Simulation summary

r²SCAN predicts that Mg3Rh2PtIn3 in P-62m has a 5p orbital population per In atom (occupied states) of 2.5 and a centre of gravity of the occupied In 5p states with respect to the Fermi energy of -3.28 eV. r²SCAN predicts that monoclinic Pd2La3Ge4 in #12 has a 4s orbital population per Ge atom (occupied states) of 1.3, a centre of gravity of the occupied Ge 4s states with respect to the Fermi energy of -8.47 eV, a 4p orbital population per Ge atom (occupied states) of 2.9 and a centre of gravity of the occupied Ge 4p states with respect to the Fermi energy of -2.43 eV. r²SCAN predicts that FrY2CuS4 in Cmcm has a 4d orbital population per Y atom (occupied states) of 1.8, a 3d orbital population per Cu atom (occupied states) of 9.7, an occupied Cu 3d band center relative to the valence band maximum of -1.78 eV, a 3p orbital population per S atom (occupied states) of 4.9 and an occupied S 3p band center relative to the valence band maximum of -3.00 eV. r²SCAN gives monoclinic BiLuSrBaO6 in #7 a 6s orbital population per Bi atom (occupied states) of 1.0, an occupied Bi 6s band center relative to the valence band maximum of -8.42 eV, a 6p orbital population per Bi atom (occupied states) of 1.1, an occupied Bi 6p band center relative to the valence band maximum of -3.82 eV, a 2p orbital population per O atom (occupied states) of 5.1 and an occupied O 2p band center relative to the valence band maximum of -1.60 eV. r²SCAN predicts that orthorhombic AlYLaGe in #38 has a 3p orbital population per Al atom (occupied states) of 2.1, a centre of gravity of the occupied Al 3p states with respect to the Fermi energy of -2.19 eV, a 4s orbital population per Ge atom (occupied states) of 1.3, a centre of gravity of the occupied Ge 4s states with respect to the Fermi energy of -8.65 eV, a 4p orbital population per Ge atom (occupied states) of 3.1 and a centre of gravity of the occupied Ge 4p states with respect to the Fermi energy of -2.46 eV. r²SCAN predicts that tetragonal Ga4Cu3NiY2 in #115 has a 4s orbital population per Ga atom (occupied states) of 1.2, a centre of gravity of the occupied Ga 4s states with respect to the Fermi energy of -6.74 eV, a 4p orbital population per Ga atom (occupied states) of 2.5 and a centre of gravity of the occupied Ga 4p states with respect to the Fermi energy of -2.87 eV. r²SCAN predicts that CaAl2Sb2O7 in R32 has a 2p orbital population per O atom (occupied states) of 5.2 and an occupied O 2p band center relative to the valence band maximum of -2.68 eV. r²SCAN gives orthorhombic GaSc4S2 in #63 a 3p orbital population per S atom (occupied states) of 4.7 and a centre of gravity of the occupied S 3p states with respect to the Fermi energy of -5.44 eV. r²SCAN predicts that monoclinic K2VO6P in #14 has a 2p orbital population per O atom (occupied states) of 4.9 and an occupied O 2p band center relative to the valence band maximum of -2.00 eV. r2SCAN+U predicts that orthorhombic V2MnCs2O6Cl2 in #35 has a 2p orbital population per O atom (occupied states) of 4.8, an occupied O 2p band center relative to the valence band maximum of -3.20 eV, a 3p orbital population per Cl atom (occupied states) of 5.7 and an occupied Cl 3p band center relative to the valence band maximum of -1.58 eV. r2SCAN+rVV10 predicts that triclinic C15H8ClFO2 in #2 has a 2p orbital population per C atom (occupied states) of 2.7, an occupied C 2p band center relative to the valence band maximum of -5.02 eV, a 1s orbital population per H atom (occupied states) of 0.7, an occupied H 1s band center relative to the valence band maximum of -5.84 eV, a 2p orbital population per O atom (occupied states) of 4.5 and an occupied O 2p band center relative to the valence band maximum of -4.31 eV. r²SCAN gives trigonal Ce2CmO6 in #164 a 5d orbital population per Ce atom (occupied states) of 1.3, a centre of gravity of the occupied Ce 5d states with respect to the Fermi energy of -3.24 eV, a 4f orbital population per Ce atom (occupied states) of 0.9, a centre of gravity of the occupied Ce 4f states with respect to the Fermi energy of -1.69 eV, a Cm 6d PDOS per atom integrated over occupied states of 1.3 and an occupied Cm 6d band center relative to the Fermi level of -3.32 eV. r2SCAN+U gives MnSiO3 clinopyroxene a 3d orbital population per Mn atom (occupied states) of 5.2, an occupied Mn 3d band center relative to the valence band maximum of -2.45 eV, a 3p orbital population per Si atom (occupied states) of 0.9, an occupied Si 3p band center relative to the valence band maximum of -6.05 eV, a 2p orbital population per O atom (occupied states) of 5.2 and an occupied O 2p band center relative to the valence band maximum of -4.36 eV. r2SCAN+rVV10 gives Pa2SnS6 in C2/c a 6d orbital population per Pa atom (occupied states) of 2.7, a 5f orbital population per Pa atom (occupied states) of 1.6, an occupied Pa 5f band center relative to the valence band maximum of -1.41 eV, a 5s orbital population per Sn atom (occupied states) of 1.9, an occupied Sn 5s band center relative to the valence band maximum of -4.84 eV and a 5p orbital population per Sn atom (occupied states) of 1.5. r2SCAN+U gives monoclinic Ba2NiO6H6 in #14 a 5p orbital population per Ba atom (occupied states) of 5.9, an occupied Ba 5p band center relative to the valence band maximum of -10.63 eV, a 3d orbital population per Ni atom (occupied states) of 8.2, an occupied Ni 3d band center relative to the valence band maximum of -2.25 eV, a 2p orbital population per O atom (occupied states) of 5.2 and an occupied O 2p band center relative to the valence band maximum of -2.70 eV. r²SCAN gives hexagonal Al3LaGe2 in #194 a 5d orbital population per La atom (occupied states) of 2.3, a centre of gravity of the occupied La 5d states with respect to the Fermi energy of -2.73 eV, a 4f orbital population per La atom (occupied states) of 0.2, a centre of gravity of the occupied La 4f states with respect to the Fermi energy of -1.20 eV, a 3p orbital population per Al atom (occupied states) of 1.9 and a centre of gravity of the occupied Al 3p states with respect to the Fermi energy of -4.50 eV.